At the PET-OMat-S (machine-learned potential) level, zinc-blende CdO (biaxially strained by -0.75% in the (001) plane) shows a strain energy of 0.292 meV per atom and an average of the two in-plane principal stresses (tension taken as positive) of -0.384 GPa.
At the MACE-MPA-0 (machine-learned potential) level, Heusler Rh₂CuSn (Fm-3m, #225) (biaxially strained by +3.6% in the (001) plane) shows a strain energy of 15.89 meV per atom and an average of the two in-plane principal stresses (tension taken as positive) of 5.130 GPa.
At the LDA level, cubic perovskite KNbO₃ (+2.4% [111] uniaxial strain) shows a strain energy of 5.567 meV per atom and an axial stress under uniaxial loading (tensile positive) of 5.886 GPa.
According to PET-OMat-S (machine-learned potential), Sr2TiNbO6 (P4/mmm) (-3% biaxial strain in the (001) plane) has a strain energy of 29.15 meV per atom and an average of the two in-plane principal stresses (tension taken as positive) of -12.84 GPa.
At the CHGNet 0.3.0 (machine-learned potential) level, HfVO₄ (Cmmm, #65) (biaxially strained by -1.5% in the (001) plane) shows a strain energy of 4.570 meV per atom and an average of the two in-plane principal stresses (tension taken as positive) of -4.227 GPa.
At the GFN1-xTB (tight binding) level, beta-GaN (+2.25% [001] uniaxial strain, lateral dimensions fixed) shows a strain energy of 2.963 meV per atom and an axial stress under uniaxial loading (tensile positive) of 3.214 GPa.
At the r2SCAN+rVV10 level, YSc₄GaN₆ (Cmmm, #65) (biaxially strained by +1.6% in the (010) plane) shows a strain energy of 7.130 meV per atom and an average of the two in-plane principal stresses (tension taken as positive) of 5.891 GPa.
According to PET-OMat-S+D3(BJ) (machine-learned potential), a freestanding sheet of Mg₂H₂O₃ (+3% in-plane biaxial strain) has a strain energy of 11.62 meV per atom and an average in-plane stress σ2D (+ tensile, − compressive) of 4.840 N/m.
According to MACE-MPA-0 (machine-learned potential), TiRuO₄ (P-42₁m, #113) (biaxially strained by -1% in the (100) plane) has a strain energy of 1.153 meV per atom and an average of the two in-plane principal stresses (tension taken as positive) of -1.698 GPa.
At the MACE-MPA-0 (machine-learned potential) level, YSc₃In₂N₆ (Cm, #8) (-2.25% [100] uniaxial strain) shows a strain energy of 4.494 meV per atom and an axial stress under uniaxial loading (tensile positive) of -5.342 GPa.
According to r2SCAN+D3(BJ), CsAuSe (Cmcm, #63) (+3.6% [100] uniaxial strain) has a strain energy of 5.011 meV per atom and an axial stress under uniaxial loading (tensile positive) of 1.227 GPa.
At the GFN1-xTB (tight binding) level, Pb₅STe₄ (I4/mmm, #139) (+3% [100] uniaxial strain) shows a strain energy of 2.601 meV per atom and an axial stress under uniaxial loading (tensile positive) of 1.198 GPa.
According to PET-OMat-S (machine-learned potential), ZnInAlO₄ (Imma, #74) (-3% [010] uniaxial strain) has a strain energy of 6.354 meV per atom and an axial stress under uniaxial loading (tensile positive) of -5.951 GPa.
According to GFN1-xTB (tight binding), In₅Al₂N₇ (C2, #5) (biaxially strained by +0.8% in the (001) plane) has a strain energy of 0.789 meV per atom and an average of the two in-plane principal stresses (tension taken as positive) of 0.987 GPa.
At the MACE-MPA-0 (machine-learned potential) level, CdZn3S4 (P3m1) (+2.4% uniaxial strain along [0001], other dimensions held) shows a strain energy of 4.654 meV per atom and an axial stress under uniaxial loading (tensile positive) of 2.827 GPa.
At the PBE level, CdMgZn₂Te₄ (Pmm2, #25) (+4.5% [010] uniaxial strain, lateral dimensions fixed) shows a strain energy of 11.74 meV per atom and an axial stress under uniaxial loading (tensile positive) of 2.595 GPa.